Q: What does transition-state theory on rev-vdW-DF2//r2SCAN+rVV10 give for the reaction F* + SiMe3* → SiMe3F (ligand's removal by a reducing agent's fragment; following SiMe3F → SiMe3* + F*; the grafted Si is bonded to three W of the surface) on bare W(110) surface (lateral cell area of 1.13 nm²) (remark: not checked against measurements; the products lie above the transition state)?
A: The log10 of the rate constant of crossing the barrier in s⁻¹ (100 °C) is 3.2, the log10 of the rate constant of crossing the barrier in s⁻¹ (200 °C) is 5.3, the log10 of the rate constant of crossing the barrier in s⁻¹ (300 °C) is 6.7 and the log10 of the rate constant of crossing the barrier in s⁻¹ (400 °C) is 7.6.

Task: estimate the HISS result for Be replacing Ga (BeGa) in beta-gallium sesquioxide in C2/m, No. 12 (on Ga bonded to 4 O at 1.84 Å on average, magnetization 1 μB per cell at charge 0 and 0 μB per cell at charge -1) (remark: the host also self-traps holes; from an extrapolated curve; such barriers missed their lab check, and real ones can be far lower).
Answer: classical capture barrier from the configuration-coordinate curves (hole capture at charge -1) 0.01 eV

Q: What does HSE06//r2SCAN+rVV10 give for the removal of one surface atom as H2O(g) on rearranged form of α-cristobalite SiO2(101) with NH2, after adsorbing 4.9 HCl per nm² (1.63 nm² cell) (remark: not checked against measurements; an upper bound; the surface is metastable, as it has a lower form)?
A: The removal energy (at the easiest site found, with any ligands taken from the surface) is 5.45 eV.

Q: What does r2SCAN meta-GGA give for a Ga atom (bonded to 4 O; 3.74 Å from the defect) at an O vacancy (charge 0; the missing O was bonded to 1 Ga and 3 Zn; nearest metals Ga at 1.4 Å, Zn at 2.0 Å, Zn at 2.4 Å, Zn at 2.5 Å and Ga at 3.4 Å) in Ga-Zn-O in the amorphous phase (Ga:Zn at. ratio 1:2) (remark: not checked against measurements; a learned potential made the glass; includes a lasting rearrangement of the glass; with the core hole its sign may differ)?
A: The initial-state Ga 1s binding-energy shift (relative to its element's mean in the defect-free film) is 0.12 eV and the initial-state Ga 1s binding-energy shift (relative to the same atom without the defect) is -0.17 eV.

Q: What does LAK on r2SCAN geometries give for an O atom (bonded to 2 In and 1 Ga; 2.63 Å from the defect) at interstitial H (charge -1; as H on metal; nearest metals Ga at 1.8 Å, In at 2.0 Å, In at 2.1 Å, Ga at 3.0 Å and Ga at 3.6 Å) in In-Ga-O in the amorphous phase (In:Ga at. ratio 1:2) (remark: such values missed their lab check; a learned potential made the glass; usually not the lowest form at this charge)?
A: The quadrupole coupling C_Q of ¹⁷O is 5.58 MHz.

Task: estimate the HSE06 hybrid DFT result for Hf on La's site next to N on O's site in hexagonal La2O3 in P-3m1 (in its lowest form at each charge) (remark: the supercell may bias an open shell's anisotropy; its two charges lie on unlike sites or axes; not checked against measurements).
Answer: transition level above the valence band top at a hydrostatic volume change of -1.5% (0/-1) 4.932 eV, transition level above the valence band top at a hydrostatic volume change of +1.5% (0/-1) 4.921 eV, transition level above the valence band top at -2% biaxial strain in the (001) plane (0/-1) 5.057 eV, transition level above the valence band top at +2% biaxial strain in the (001) plane (0/-1) 4.687 eV, transition level above the valence band top at -1% strain under uniaxial stress along [100] in the most favourable orientation (0/-1) 4.875 eV and transition level above the valence band top at +1% strain under uniaxial stress along [100] in the most favourable orientation (0/-1) 4.831 eV

Q: What does r2SCAN meta-GGA give for the recoil ejection of SiCl from the surface of Si₀.₅Ge₀.₅(100)-(2×1) with one H on each dimer atom, then H replaced by Cl at 3.3 per nm² (whole SiCl group kicked along the outward surface normal, 3 Si–Ge bonds to the surface, group's Si atom 1.93 Å below the topmost atom, 1.22 nm² cell, 0 K) (remark: not checked against measurements)?
A: The frozen-atom removal energy (to take neutral SiCl far away with every atom frozen) is 5.85 eV.

Task: estimate the harmonic transition-state theory on r2SCAN+rVV10//rev-vdW-DF2 result for the reaction between surface-bound Al(C₂H₅) and H that leaves Al and C₂H₆ adsorbed on a Ni₂Al₃(10-11) surface terminated by aluminum (remark: the same calculation in rev-vdW-DF2 missed its lab check on barriers).
Answer: log10 of the forward rate constant in s⁻¹ (200 °C, per site at unit coverages) -5.6, log10 of the forward rate constant in s⁻¹ (300 °C, per site at unit coverages) -2.4, log10 of the forward rate constant in s⁻¹ (400 °C, per site at unit coverages) -0.1 and log10 of the backward rate constant in s⁻¹ (300 °C, per site at unit coverages) -0.7

Q: What does LAK on r2SCAN geometries give for a Ga atom (with a share of the trapped electrons; neighbours O at 1.94, 1.95 and 1.97 Å; nearest metal Zn at 2.44 Å; 1.47 Å from the defect) at an O vacancy with one H 3.4 Å away (charge -1; as H on metal; the missing O was bonded to 3 In and 1 Ga; the metals nearest to the vacant site are Ga at 1.5 Å, Zn at 1.9 Å, Ga at 2.2 Å, Zn at 3.2 Å and Ga at 3.3 Å) in glassy InGaZnO₄ (remark: such values missed their lab check; a learned potential made the glass; metals trap two of the electrons, and in HSE06 such forms are almost never as stable as charge +1; the sign means little, as η is near 1)?
A: The quadrupole coupling C_Q of ⁷¹Ga is 16.2 MHz and the field-gradient asymmetry η is 0.95.

Task: estimate the harmonic transition-state theory on RPBE//rev-vdW-DF2 result for the reaction Mo(CH2CHCH2)Cp(CO)2* → Mo(CH2CHCH2)(CO)2* + (Cp)* on Mo(321) precovered with 6.6 CO per nm² (lateral cell area: 1.67 nm²) (remark: an adsorbate's ring lies on the surface, and has nearly left its metal; the barrier may be far too high, as the path may not begin at the reactant's lowest pose; the path may rise further; only an estimate, as no saddle converged; may be too fast, as any rise to the separated fragments isn't counted).
Answer: log10 of the forward rate constant in s⁻¹ (200 °C) -19.9, log10 of the forward rate constant in s⁻¹ (300 °C) -13.9 and log10 of the forward rate constant in s⁻¹ (400 °C) -9.7

Task: estimate the r2SCAN + one-dimensional multiphonon theory with HSE06 coupling result for a H–O defect pair (Hᵢ–Oᵢ) in 4H-carborundum (total spin moment of 1 μB in the 0 charge state and 0 μB in the -1 charge state, with a metastable structure in the 0 charge state) (remark: one charge is never the lowest (negative U); from an extrapolated curve; other routes probably dominate; such values missed their lab check badly, and real capture can be far faster).
Answer: direct multiphonon capture cross-section at 300 K (hole capture at charge -1) 1.3e-14 cm²

Task: estimate the r2SCAN+rVV10 result for wurtzite AlN alloyed with In and Gd at 12.5% and 12.5% of the cation sites, respectively (zero stress, single Al₃₆In₆Gd₆N₄₈ SQS, homogeneous polarization switching via the nonpolar h-BN-like phase) (remark: this method missed its lab check; real films switch at far lower fields).
Answer: intrinsic coercive field from the path's steepest slope (forward) 30.7 MV/cm and intrinsic coercive field from the path's steepest slope (backward) 30.4 MV/cm

Task: estimate the r2SCAN+rVV10 result for HBr adsorbate on NH₂/NH-terminated β-Si₃N₄(10-10) (4.5 NH₂ nm⁻², 4.5 NH nm⁻²) (intact molecule, surface coverage 0.76 nm^-2) (remark: not checked against measurements; at best metastable, as a reacted form is lower in r2SCAN+rVV10).
Answer: adsorption energy (negative if bound) -0.27 eV

Task: estimate the r2SCAN ΔSCF on r2SCAN+rVV10 geometries result for a C atom (in C16H41HfN4; bonded to 3 H and C; one of 8 alike) of reacted Hf(NEt2)4 (turned into C16H41HfN4 (with H from the slab, on O)) on monoclinic HfO₂(-111) hydroxylated to 2.3 bridged and 2.3 terminal OH groups/nm² (areal coverage of 0.57 per square nanometer) (remark: its lab check passed, but had no case like this; other products may be lower).
Answer: core-level C 1s binding energy (from the vacuum level of the adsorbate-free surface, calibrated to one measured line) 289.36 eV

Task: estimate the RPBE//r2SCAN+rVV10 result for the reaction Al(SCH3)3* → Al vacancy + Al(SCH3)3(g) at a top Al atom (originally bonded to 5 F) on α-AlF3(01-12) at its fivefold site (1.92 nm² cell) (remark: not checked against measurements; a state may be metastable).
Answer: desorption energy of the etch product 0.86 eV

Task: estimate the r2SCAN+rVV10 result for the reaction Si-O + HBr → Si-Br + H-O of one molecule with one Si-O bond in amorphous SiO₂ network averaging 1/6 OH group per Si atom (model stoichiometry Si₃₆O₇₅H₆) (averaged over 3 representative bonds) (remark: barely checked against measurements; the glass is a bond-switching model; probably about 0.2 eV too low, to judge by coupled cluster on molecules; at some sites the attacked bond doesn't fully break; at some sites a higher saddle may lie on the way).
Answer: transition-state energy (relative to the free gas and the empty glass) 1.78 eV and activation barrier (from the molecule's lowest state beside the bond) 1.74 eV

Q: What does r2SCAN meta-GGA give for a free-standing 2.39 nm thick (110) film of ScAl in Pm-3m (10 atomic layers)?
A: The relaxed interlayer spacing (layers 1 and 2 from the top) is 2.402 Å, the relaxed interlayer spacing (layers 2 and 3 from the top) is 2.439 Å and the relaxed interlayer spacing (layers 3 and 4 from the top) is 2.365 Å.

Q: What does r2SCAN meta-GGA give for cubic niobium(III) nitride in Fm-3m, No. 225 (under uniaxial tension along [211], all other stress components relaxed) (remark: in r2SCAN the structure is unstable, or nearly so, even before it's strained)?
A: The true tensile stress (at 15% tensile strain) is 25.4 GPa, the true tensile stress (at 17.5% tensile strain) is 30.3 GPa, the true tensile stress (at 20% tensile strain) is 34.5 GPa, the true tensile stress (at 22.5% tensile strain) is 37.3 GPa, the true tensile stress (at 25% tensile strain) is 38.0 GPa and the true tensile stress (at 26.2% tensile strain) is 37.6 GPa.

Task: estimate the r2SCAN ΔSCF on r2SCAN+rVV10 geometries result for a Cl atom (bonded to 3 Ta of the surface) of the adsorbed product of the step WCl5 → WCl4* + Cl* on pristine Ta(110) (areal coverage of 0.81 per square nanometer) (remark: its lab check passed, but had no case like this; the product may have lower forms).
Answer: core-level Cl 2p3/2 binding energy (from the Fermi level, calibrated to one measured line) 199.81 eV

Task: estimate the HSE06+D3(BJ)//r2SCAN+rVV10 result for a single Ag adatom on bare GaAs(110) (remark: the same calculation in r2SCAN+rVV10 missed its lab check on metal adatoms).
Answer: adsorption energy from the free atom (negative if bound) -1.744 eV

Task: estimate the RPBE on rescaled PBEsol geometries result for a free-standing [110] nanowire (d = 0.46 nm) of cubic nickel in Fm-3m, No. 225 (4 atoms/cell) (remark: this method missed its lab check on elements' work functions).
Answer: work function 4.32 eV

Q: What does HSE06 hybrid DFT give for HfO₂ (polar orthorhombic, No. 29) doped with Y on 6.25% of cation sites and H on 3.12% of anion sites (fully relaxed, one Hf₃₀Y₂O₆₂H₂ special quasirandom structure (SQS), single-domain, x_1 along the long axis and x_3 along P, with P referenced to fluorite) (remark: not checked against measurements)?
A: The piezoelectric constant d33 is -1.6 pm/V, the piezoelectric constant d31 is -3.6 pm/V, the piezoelectric constant d32 is -1.6 pm/V, the piezoelectric constant d15 is -3.2 pm/V, the piezoelectric constant d24 is 5.2 pm/V and the piezoelectric constant d33,f of a clamped film (along c) is -3.03 pm/V.

Q: What does r2SCAN meta-GGA give for an H atom (of a hydroxyl; nearest O at 0.974 and 2.18 Å; its O has Ga at 1.97 Å (which has 5 O), Ga at 1.97 Å (5 O)) at interstitial H (charge +1; as a hydroxyl; nearest metals Ga at 2.4 Å, Ga at 2.5 Å, Ga at 2.9 Å, Ga at 2.9 Å and In at 3.4 Å) in a-In–Ga–Zn–O with cation ratio In:Ga:Zn = 2:3:1 (remark: such values missed their lab check, which had only other elements; a learned potential made the glass)?
A: The quadrupole coupling C_Q of ²H is 0.272 MHz and the field-gradient asymmetry η is 0.04.

Q: What does transition-state theory on r2SCAN+rVV10 give for the reaction W-O + H2O → W-OH + H-O of one molecule with one W-O bond in WO₃ with an amorphous structure (for one representative 1.83 Å W–O bond, attacked W coordinated by 6 O, leaving O by 2 W, W–O–W angle 112°) (remark: not checked against measurements; a learned potential made the glass; other bonds change too; its cells are open ones, with large voids; may be several orders of magnitude too high; the search is unsure in glasses with a metal; the attacked bond doesn't fully break; no tunnelling or back reaction)?
A: The log10 of the rate per bond in s⁻¹ (in equilibrium with the gas at 1 bar, 25 °C) is -13.8.

Task: estimate the one-shot HSE06 on r2SCAN+rVV10 orbitals and geometries result for a freestanding rutile-type TiO₂ (P42/mnm) nanosheet with (110) faces and a thickness of 6 cation layers (2×1 supercell, non-passivated, 1 Ba_Ti and 1 V_O in each 38 Å² cell, dopants placed in the outermost cation layer) (remark: the same calculation in r2SCAN+rVV10 missed its lab check).
Answer: segregation energy from the film's middle (negative if favorable) -1.568 eV per Ba

Q: What does r2SCAN meta-GGA give for an O atom (bonded to 3 In and 1 Ga; 2.71 Å from the defect) at an O vacancy holding two H (charge 0; as two H on metals; the missing O was bonded to 3 In and 1 Ga; nearest metals Ga at 1.8 Å, In at 2.3 Å, In at 2.4 Å, In at 2.5 Å and In at 3.6 Å) in a-In–Ga–Zn–O with cation ratio In:Ga:Zn = 10:1:1 (remark: such values missed their lab check; a learned potential made the glass; includes a lasting rearrangement of the glass)?
A: The quadrupole coupling C_Q of ¹⁷O is -2.71 MHz and the field-gradient asymmetry η is 0.14.

Task: estimate the RPBE+D4 result for H at the coincidence interface of Cu(111) with two sheets of 2H-MoS2 (1.04 nm² of interface per solute atom, surface cell ratio 19:12, relative rotation 6.6°, residual MoS₂ strain -0.2% / -0.2%) (remark: not checked against measurements; an idealized interface, with no sites tried inside the MoS2).
Answer: segregation energy from an interstitial site in bulk Cu (negative if bound) (most stable site) 0.02 eV

Task: estimate the B3LYP-D4/C-PCM result for the second transition state in the aqueous cleavage of the Si-O bond of Si(OH)3-OPO(OH)2 (a cluster model of phosphosilicate glass) by HF with HCl (3 further explicit waters, etchant at 1 mol/L, its parts already together, associative path; at this point: Si-O breaks).
Answer: Si-O distance (bond to the leaving group) 2.269 Å and magnitude of the imaginary frequency 150 cm-1

Q: What does HSE06 hybrid DFT give for Cl at an interstitial site (Clᵢ) in diamond cubic elemental silicon (charge 0, spin 1/2, about C2 symmetry, nucleus: Si with 4 Si at 2.35 to 2.36 Å, 4.46 Å from the atom with the most spin, mean of 2 alike) (remark: the cell is far too small for this state; sensitive to the k-mesh; rough, as it's sensitive to the k-mesh; the isotropic part lacks core polarization)?
A: The principal ²⁹Si hyperfine value (smallest in size) is -13.7 MHz, the principal ²⁹Si hyperfine value (middle in size) is -13.9 MHz and the principal ²⁹Si hyperfine value (largest in size) is -14.8 MHz.

Task: estimate the DD-r2SCAN result for Ir replacing Ga (IrGa) in CuAu-I ordered InGaAs₂ (chemically ordered alloy, most stable configuration at every charge state) (remark: not checked against measurements).
Answer: lowest principal value of the elastic dipole (positive if it expands the crystal) (charge +1, Fermi level at the valence band top) -4.2 eV, middle principal value of the elastic dipole (positive if it expands the crystal) (charge +1, Fermi level at the valence band top) -2.3 eV and highest principal value of the elastic dipole (positive if it expands the crystal) (charge +1, Fermi level at the valence band top) 3.7 eV

Q: What does HSE06 on r2SCAN geometries give for a Ga atom (bonded to 4 O at 1.80 to 1.94 Å) in Ga-Zn-O in the amorphous phase (Ga:Zn at. ratio 1:1) (defect-free, melt-quenched sample 6) (remark: such values missed their lab check; a learned potential made the glass)?
A: The quadrupole coupling C_Q of ⁷¹Ga is 28.1 MHz.

Task: estimate the r2SCAN + one-dimensional multiphonon theory with HSE06 coupling result for Mn replacing Ti (MnTi) in anatase titanium(IV) oxide (total magnetic moment 3 μB for q = 0 and 4 μB for q = -1) (remark: the host also self-traps holes; other routes probably dominate; such values missed their lab check badly, and real capture can be far faster).
Answer: direct multiphonon capture cross-section at 300 K (hole capture at charge -1) 2.9e-20 cm²